{"formula": "α-Al2O3", "sg": "R-3c", "case": "C on O's site next to Hf on Al's site, in its lowest form at each charge", "xc": "DD-r²SCAN", "remark": "not checked against measurements", "relaxation volume ΔV_rel of the 0 charge state [Å3]": 15.4}
{"formula": "B1 magnesium oxide", "case": "Ni substituting for Mg, lowest-energy configuration for each charge state", "xc": "DFT-HSE06", "remark": "not checked against measurements", "relaxation volume in charge state -1 with the Fermi level at the valence band maximum [Å3]": 4.2, "trace of the relaxation volume tensor for q = -1, E_F at the CBM [Å3]": -6.2}
{"formula": "wurtzite gallium nitride", "case": "interstitial H atom next to Be substituting for Ga, lowest-energy configuration for each charge state", "xc": "DD-r²SCAN", "remark": "not checked against measurements", "relaxation volume ΔV_rel of the 0 charge state [Å3]": -1.7, "formation energy sensitivity to equibiaxial tensile strain in the (001) plane for the defect with charge 0, ∂E_form/∂ε [meV/%]": 139, "formation energy change per unit tensile strain under [100] uniaxial stress, defect charge 0 [meV/%]": 47}
{"formula": "hexagonal germania", "case": "interstitial Pt atom, lowest-energy state along the hop path", "xc": "DFT-PBEsol", "remark": "a rival form or path lies close; not checked against measurements", "relaxation volume in charge state +2 with the Fermi level at the valence band maximum [Å3]": 7.5, "trace of the relaxation volume tensor for q = +2, E_F at the CBM [Å3]": 17.4}
{"formula": "ZrSiO4", "sg": "I41/amd", "case": "F on O's site next to a vacancy of O, in the lowest form on its migration path", "xc": "DD-r²SCAN", "remark": "a rival form or path lies close; not checked against measurements", "relaxation volume in charge state +1 with the Fermi level at the valence band maximum [Å3]": -2.6, "trace of the relaxation volume tensor for q = +1, E_F at the CBM [Å3]": 1.7}
{"formula": "HfZrO4", "sg": "Pc", "case": "Mg on Hf's site next to Si on Hf's site, an ordered alloy, in its lowest form at each charge", "xc": "DD-r²SCAN", "remark": "not checked against measurements", "relaxation volume in charge state -2 with the Fermi level at the valence band maximum [Å3]": 7.2, "trace of the relaxation volume tensor for q = -2, E_F at the CBM [Å3]": 2.8, "change in formation energy per unit tensile biaxial strain in the (001) plane for charge state -2 with the Fermi level at the valence band maximum [meV/%]": -151, "linear coefficient of E_f(ε) for uniaxial stress in the [100] direction, ε > 0 in tension, charge state -2, ε_F at the VBM [meV/%]": -27}
{"formula": "ZB gallium arsenide", "case": "interstitial He atom, lowest-energy state along the hop path", "xc": "DFT-PBEsol", "remark": "the same calculation in r2SCAN missed its lab check", "relaxation volume ΔV_rel of the 0 charge state [Å3]": 4.1}
{"formula": "germanium-I", "case": "substitutional In next to substitutional C, lowest-energy configuration for each charge state", "xc": "DFT-r2SCAN", "relaxation volume in charge state -1 with the Fermi level at the valence band maximum [Å3]": -16.1, "trace of the relaxation volume tensor for q = -1, E_F at the CBM [Å3]": -23.5, "change in formation energy per unit tensile biaxial strain in the (001) plane for charge state -1 with the Fermi level at the valence band maximum [meV/%]": 94, "lowest slope of formation energy vs. tensile strain among defect orientations, uniaxial stress along [110], charge -1, Fermi level at the valence band maximum [meV/%]": 40, "strain coefficient of the formation energy (tension positive) for uniaxial loading along [110] with free lateral relaxation, most positive over orientations, charge -1, Fermi level at E_V [meV/%]": 52}
{"formula": "4H-SiC", "sg": "P63mc", "case": "Sc on Si's site next to a vacancy of C, in its lowest form at each charge", "xc": "DD-r²SCAN", "remark": "the spin is unsure; not checked against measurements", "relaxation volume in charge state -1 with the Fermi level at the valence band maximum [Å3]": 5.0, "trace of the relaxation volume tensor for q = -1, E_F at the CBM [Å3]": 4.5, "change in formation energy per unit tensile biaxial strain in the (001) plane for charge state -1 with the Fermi level at the valence band maximum [meV/%]": 12, "lowest slope of formation energy vs. tensile strain among defect orientations, uniaxial stress along [100], charge -1, Fermi level at the valence band maximum [meV/%]": -40, "strain coefficient of the formation energy (tension positive) for uniaxial loading along [100] with free lateral relaxation, most positive over orientations, charge -1, Fermi level at E_V [meV/%]": 95}
{"formula": "HfO2 (hafnia)", "sg": "Pca2_1", "case": "Sr substituting for Hf next to Sc substituting for Hf, lowest-energy configuration for each charge state", "xc": "DFT-HSE06", "remark": "not checked against measurements", "relaxation volume in charge state -1 with the Fermi level at the valence band maximum [Å3]": 14.1, "trace of the relaxation volume tensor for q = -1, E_F at the CBM [Å3]": 12.7, "change in formation energy per unit tensile biaxial strain in the (001) plane for charge state -1 with the Fermi level at the valence band maximum [meV/%]": -190, "linear coefficient of E_f(ε) for uniaxial stress in the [100] direction, ε > 0 in tension, charge state -1, ε_F at the VBM [meV/%]": -66}